First-principles data

reaction RuF₅* → RuF₄* + F* on Ru/Si-terminated CsCl-type RuSi(110) precovered with 4.1 I per nm², 0.97 nm² of surface per periodic cell; rev-vdW-DF2 (remark: this method missed its lab check on clean surfaces' barriers; the surface itself rearranges; an adsorbed state may be short-lived; it may split as it lands; the layer rearranges into a higher form than its reference, and a lower one may exist; no saddle, as the path falls straight to the products); proposed-path barrier height above the adsorbed initial state 0.00 eV
the reaction SiH3Cl* → SiH2Cl* + H* on Ni/Si-terminated NiSi(111) precovered with 1.9 (EtCp) per nm², 1.54 nm² cell; rev-vdW-DF2 (remark: this method missed its lab check on clean surfaces' barriers; an adsorbed state may be short-lived; no saddle, as the path falls straight to the products); proposed-path barrier height above the adsorbed initial state 0.18 eV
CO* → C* + O* on CO-precovered Mo(321) (9.0 CO/nm²), 1.11 nm² of surface per periodic cell; optB88-vdW//rev-vdW-DF2 (remark: the same calculation in rev-vdW-DF2 missed its lab check on clean surfaces' barriers; the surface itself rearranges; the layer rearranges into a lower form than its reference; the layer has a lower arrangement that the search missed; counts from the reactant's rearranged layer; the search may have missed a lower arrangement of the layer; no saddle was found on the path); proposed-path barrier height above the adsorbed initial state 0.00 eV
reaction HfCp(NH)Cl2* → Hf(HCl)CpNCl* on Hf/N-terminated HfN(100); RPBE//rev-vdW-DF2 (remark: no saddle, and the path may rise further; the top lies below the separated reactants or products); proposed-path barrier height above the adsorbed initial state 3.10 eV
AlH₃I* → AlH₂I* + H*, Al/Cu-terminated θ-CuAl₂(101); r²SCAN+rVV10//rev-vdW-DF2 (remark: the same calculation in rev-vdW-DF2 missed its lab check; no saddle was found on the path); proposed-path barrier height above the adsorbed initial state 0.17 eV